r2SCAN+rVV10//rev-vdW-DF2 gives atomic Mo adsorbed on Mo(110) (remark: the same calculation in rev-vdW-DF2 missed its lab check) a formation energy (against Mo(s)) of 1.18 eV.